(11-20) 180° domain wall in wurtzite ZnO, armchair inversion domain wall, biaxial strain of +4% normal to the polar axis
functional: HSE06 on r²SCAN+rVV10 geometries
remark: not checked against measurements
wall energy: 129.3 mJ/m²
activation energy per unit area for moving the entire domain wall one step: 73.2 mJ/m²

the 180° domain wall on (010) in polar orthorhombic (Pca21) HfO2, with the tetragonal pattern kept and the polar layers in register, strained across the polar axis by 0% along a and -3% along b
functional: LDA on r²SCAN+rVV10 geometries
remark: not checked against measurements
wall energy: 537 mJ/m²
DW motion barrier for a uniform one-step displacement of the whole wall, O confined to its cation tetrahedron: 73.3 mJ/m²

the 180° domain wall on (100) in polar orthorhombic (Pca21) ZrO2, with the tetragonal pattern reversed and the polar layers in register, strained across the polar axis by -3% along a and 0% along b
functional: HSE06 on r²SCAN+rVV10 geometries
remark: not checked against measurements
wall energy: 218.7 mJ/m²
domain-wall propagation barrier for one step of the whole wall, O crossing the cation plane: 33.2 mJ/m²

(11-20) 180° domain wall in wurtzite Zn0.750Cd0.250O, armchair IDB, one randomly generated alloy supercell, N = 240 sites
functional: PBEsol on r²SCAN+rVV10 geometries
remark: not checked against measurements
wall energy: 164 mJ/m²
mean energy barrier for one-step propagation of a planar domain wall: 116 mJ/m²

(010) 180° domain wall in orthorhombic Pca21 Hf0.5Zr0.5O2, with the tetragonal pattern kept and the polar layers shifted by half a cell, cations ordered in planes that alternate along c, at +2% biaxial strain across the polar axis
functional: r2SCAN
remark: not checked against measurements
wall energy: 222.1 mJ/m²
DW motion barrier for a uniform one-step displacement of the whole wall, O confined to its cation tetrahedron: 13.6 mJ/m²
change of P across the DW, with O remaining inside its cation tetrahedron: 86.3 μC cm⁻²

(21-30) 180° domain wall in wurtzite ZnS, at -4% biaxial strain transverse to the polar axis, IDB* domain wall, kink-to-kink distance 2½ cells, step carried by the kinks already present
functional: PBEsol
remark: not checked against measurements
wall energy: 238.7 mJ/m²
activation energy per unit area for moving the entire domain wall one step: 125.1 mJ/m²
ΔP (across the wall): 144.9 μC cm⁻²

the 180° domain wall on (110) in tetragonal BaTiO3, at -2% biaxial strain across the polar axis
functional: HSE06 on r²SCAN+rVV10 geometries
remark: not checked against measurements
wall energy: 27.4 mJ/m²

tetragonal KNbO3 with a 180° domain wall parallel to (110), under -1% biaxial strain in the plane normal to the polar axis
functional: r²SCAN+rVV10
remark: not checked against measurements
wall energy: 19.4 mJ/m²
ΔP (across the wall): 90.5 μC cm⁻²
expansion perpendicular to the domain wall: 1 pm
largest Bloch-like polar displacement in the wall: 0.000 Å

(11-20) 180° domain wall in wurtzite Al0.917Ga0.083N, armchair IDB, one randomly generated alloy supercell, N = 240 sites
functional: PBEsol on r²SCAN+rVV10 geometries
remark: not checked against measurements
wall energy: 300 mJ/m²
mean energy barrier for one-step propagation of a planar domain wall: 288 mJ/m²

the 180° domain wall on (010) in polar orthorhombic (Pca21) Hf0.929La0.036Ta0.036O2, with the tetragonal pattern reversed and the polar layers in register, which is locally Pbca, one random arrangement of 168 sites
functional: HSE06 on r²SCAN+rVV10 geometries
remark: not checked against measurements
wall energy: -35 mJ/m²

(21-30) 180° domain wall in wurtzite CdSe, at -3% biaxial strain transverse to the polar axis, IDB* domain wall, kink-to-kink distance 2½ cells, step carried by the kinks already present
functional: HSE06 on r²SCAN+rVV10 geometries
remark: not checked against measurements
wall energy: 123 mJ/m²
activation energy per unit area for moving the entire domain wall one step: 78.2 mJ/m²

(10-10) 180° domain wall in wurtzite Al0.500Sc0.500N, IDB* boundary (zigzag), random-alloy model with 216 sites, one configuration only
functional: LDA on r²SCAN+rVV10 geometries
remark: not checked against measurements
wall energy: 127 mJ/m²
mean energy barrier for one-step propagation of a planar domain wall: 126 mJ/m²